Compound & Case & Method & Remark & E − E_ref (ref.: bulk monoclinic P21/c with isolated H₂O at 0 K) [meV per cation] & Parent bulk phase energy with the monoclinic (P21/c) bulk set to zero [meV per cation] \\
\hline
unsupported 8-cation-layer HfO₂ (011) slab cleaved from the centrosymmetric orthorhombic Pbcn phase & planes indexed using lattice constants 4.9, 5.7, 5.2 Å, after adsorption of 3 H₂O on each face of the 38 Å² cell & PBEsol on r²SCAN+rVV10 geometries & not checked against measurements & 70.6 & 133.1 \\